Compound; Symmetry; System; Theory; Result
Na2ZrBr6; P-31m; -; hybrid DFT (HSE06); theoretical least direct gap 3.85 eV
Cs2HfCl6; Fm-3m; -; r2SCAN+rVV10; "highest vibration at Γ, without the longitudinal shift 330 cm⁻¹; strongest Raman line between 120 and 400 cm⁻¹ 168 cm⁻¹; scattering efficiency of the strongest Raman line between 120 and 400 cm⁻¹ 209.2 10⁻⁹ per cm and steradian; scattering efficiency of all the Raman lines between 120 and 400 cm⁻¹, longitudinal ones aside 308.1 10⁻⁹ per cm and steradian; share of the strongest Raman line between 120 and 400 cm⁻¹ in the spectrum's area 63 %"
Rb2Ge2Se5; C2/c; temperature: 300; r2SCAN+rVV10; lattice thermal conductivity along c at 300 K by the Boltzmann equation in r2SCAN 0.28 W/(m K)
ThCr2Si2-type BaRh2As2; I4/mmm; -; DFT (r2SCAN); formation energy -0.94 eV per atom
CrSeBr; Pmmn; -; DFT (r2SCAN); "density 4.64 g/cm³; energy above competing phases -8 meV/atom; cohesive energy 3.40 eV/atom"
RbNa2Au3Bi2; R-3m; -; HSE06 with spin-orbit coupling; "band gap by HSE06 with spin-orbit coupling 0.00 eV; inversion energy by HSE06 (negative if inverted) -0.32 eV; topological band gap by HSE06 0.00 eV"
HgPdCl6; P-31c; -; hybrid DFT (HSE06); theoretical least direct gap 1.81 eV
InAlTe3; Cc; -; hybrid DFT (HSE06); theoretical band gap 1.60 eV
K3Si3B2O10Cl; C2; -; DFT (r2SCAN); net magnetic moment 0.00 μB per atom
MgAuAl; F-43m; -; DFT (r2SCAN); formation energy -0.46 eV per atom
K2Na2BaSb2; P-6m2; -; r2SCAN+rVV10; volume 35.3 Å³ per atom
Hg2I2ClF; Cm; -; HSE06+D3; theoretical band gap 3.07 eV